Compound & System & Theory & Remark & Result \\
\hline
cyclo[CH$_2$CH$_2$CH$_2$CHCHCH]* → chd* + H* on Co(0001) & chd: 1,3-cyclohexadiene & harmonic transition-state theory on optB88-vdW//rev-vdW-DF2 & the same calculation in rev-vdW-DF2 missed its lab check on barriers & log10 of the rate constant of the forward reaction in s⁻¹ at 200 °C 8.2; log10 of the rate constant of the forward reaction in s⁻¹ at 300 °C 9.0; log10 of the rate constant of the forward reaction in s⁻¹ at 400 °C 9.7; log10 of the site-normalized backward rate constant in s⁻¹ at unit coverages, 300 °C 7.6 \\
reaction Cu(acac)2* → Cu(CH3C(O)CHC(CH2)O)(acac)* + H* on Al-terminated θ-CuAl2(001) precovered with 2.7 CH3CH(CH2)CH3 per nm² & 1.83 nm² cell, acac: acetylacetonate & harmonic transition-state theory on optB88-vdW//rev-vdW-DF2 & the same calculation in rev-vdW-DF2 missed its lab check on clean surfaces' barriers; the surface itself rearranges; it may split as it lands; the search may have missed a lower arrangement of the layer; may be too fast, as any rise to the separated fragments isn't counted & log10 of the rate constant of the forward reaction in s⁻¹ at 200 °C 2.7; log10 of the rate constant of the forward reaction in s⁻¹ at 300 °C 4.3; log10 of the rate constant of the forward reaction in s⁻¹ at 400 °C 5.5 \\
SiI* → I* + Si* on Mo(110) & - & harmonic transition-state theory on r²SCAN+rVV10//rev-vdW-DF2 & the same calculation in rev-vdW-DF2 missed its lab check on barriers; the saddle is mainly another motion than the bond's breaking & log10 of the rate constant of the forward reaction in s⁻¹ at 200 °C 10.6; log10 of the rate constant of the forward reaction in s⁻¹ at 300 °C 10.9; log10 of the rate constant of the forward reaction in s⁻¹ at 400 °C 11.1; log10 of the site-normalized backward rate constant in s⁻¹ at unit coverages, 300 °C -1.0 \\
dissociation of adsorbed SiF$_3$CH$_3$ into SiF$_2$CH$_3$* and F* on Si-terminated Mo$_3$Si(110) & - & harmonic transition-state theory on r²SCAN+rVV10//rev-vdW-DF2 & the same calculation in rev-vdW-DF2 missed its lab check on barriers & log10 of the rate constant of the forward reaction in s⁻¹ at 200 °C 1.8; log10 of the rate constant of the forward reaction in s⁻¹ at 300 °C 3.6; log10 of the rate constant of the forward reaction in s⁻¹ at 400 °C 4.8; log10 of the site-normalized backward rate constant in s⁻¹ at unit coverages, 300 °C 4.7; log10 of the reaction probability per gas-surface collision at 300 °C -8.9 \\
reaction H2O* → OH* + H* on Si-terminated CoSi2(111) precovered with 5.4 SiCl per nm² & supercell area of 1.12 nm² & harmonic transition-state theory on optB88-vdW//rev-vdW-DF2 & the same calculation in rev-vdW-DF2 missed its lab check on clean surfaces' barriers & log10 of the rate constant of the forward reaction in s⁻¹ at 200 °C 10.0; log10 of the rate constant of the forward reaction in s⁻¹ at 300 °C 10.5; log10 of the rate constant of the forward reaction in s⁻¹ at 400 °C 10.8; log10 of the site-normalized backward rate constant in s⁻¹ at unit coverages, 300 °C 4.9 \\
CH$_2$NH$_2$* dissociation to CH$_2$NH* and H* on C54-phase TiSi$_2$(131) with mixed Si/Ti termination (indexed with a < b < c) & - & harmonic transition-state theory on optB88-vdW//rev-vdW-DF2 & the same calculation in rev-vdW-DF2 missed its lab check on barriers & log10 of the rate constant of the forward reaction in s⁻¹ at 200 °C 4.5; log10 of the rate constant of the forward reaction in s⁻¹ at 300 °C 6.0; log10 of the rate constant of the forward reaction in s⁻¹ at 400 °C 7.0; log10 of the site-normalized backward rate constant in s⁻¹ at unit coverages, 300 °C 4.4 \\
dissociation of adsorbed CNH into CN* and H* on Al-terminated Al$_3$Ti(110) & - & harmonic transition-state theory on RPBE//rev-vdW-DF2 & - & log10 of the rate constant of the forward reaction in s⁻¹ at 200 °C 2.4; log10 of the rate constant of the forward reaction in s⁻¹ at 300 °C 4.4; log10 of the rate constant of the forward reaction in s⁻¹ at 400 °C 5.8; log10 of the site-normalized backward rate constant in s⁻¹ at unit coverages, 300 °C 4.2 \\
dissociation of adsorbed SiHF into SiH* and F* on Si-terminated t-WSi$_2$(112) (tetragonal) & - & harmonic transition-state theory on rev-vdW-DF2 & this method missed its lab check on barriers; the surface itself rearranges & log10 of the rate constant of the forward reaction in s⁻¹ at 200 °C 6.2; log10 of the rate constant of the forward reaction in s⁻¹ at 300 °C 7.3; log10 of the rate constant of the forward reaction in s⁻¹ at 400 °C 8.1; log10 of the site-normalized backward rate constant in s⁻¹ at unit coverages, 300 °C 4.5 \\
the reaction CHCHC* → CHC* + CH* on Ni-terminated δ-Ni2Si(100) (axes b < a < c) & - & harmonic transition-state theory on rev-vdW-DF2 & this method missed its lab check on barriers & log10 of the rate constant of the forward reaction in s⁻¹ at 200 °C -6.1; log10 of the rate constant of the forward reaction in s⁻¹ at 300 °C -2.6; log10 of the rate constant of the forward reaction in s⁻¹ at 400 °C -0.1; log10 of the site-normalized backward rate constant in s⁻¹ at unit coverages, 300 °C 5.6 \\
reaction Mo(N(CH3)2)4(NH2)* → Mo(HN(CH3)2)(N(CH3)2)3(NH)* on Mo/N-terminated β-Mo2N(001) & - & harmonic transition-state theory on RPBE//rev-vdW-DF2 & - & log10 of the rate constant of the forward reaction in s⁻¹ at 200 °C 0.1; log10 of the rate constant of the forward reaction in s⁻¹ at 300 °C 2.3; log10 of the rate constant of the forward reaction in s⁻¹ at 400 °C 3.8; log₁₀ of the backward rate constant k$_b$ (s⁻¹) at 300 °C -0.6 \\
the reaction Ti(NH2)F3* → Ti(HF)(NH)F2* on N/Ti-terminated TiN(100) & - & harmonic transition-state theory on r²SCAN+rVV10//rev-vdW-DF2 & the same calculation in rev-vdW-DF2 missed its lab check on barriers & log10 of the rate constant of the forward reaction in s⁻¹ at 200 °C -16.6; log10 of the rate constant of the forward reaction in s⁻¹ at 300 °C -11.1; log10 of the rate constant of the forward reaction in s⁻¹ at 400 °C -7.2; log₁₀ of the backward rate constant k$_b$ (s⁻¹) at 300 °C 10.5 \\
reaction Ru(CH2CHCHCH2)(PhEt)* → Ru(CH2CHCHCH)(PhEt)* + H* on Ru(0001) precovered with 0.6 PhEt per nm² & 1.59 nm² cell, PhEt: ethylbenzene & harmonic transition-state theory on rev-vdW-DF2 & this method missed its lab check on clean surfaces' barriers; may be too fast, as any rise to the separated fragments isn't counted & log10 of the rate constant of the forward reaction in s⁻¹ at 200 °C 11.4; log10 of the rate constant of the forward reaction in s⁻¹ at 300 °C 11.8; log10 of the rate constant of the forward reaction in s⁻¹ at 400 °C 12.0; base-10 logarithm of the reaction probability per incident gas molecule at 300 °C, if not blocked by the layer 0.0 \\